Simulation summary

- GaHf₂N (space group R3m): OFR2 volume 15 Å³/atom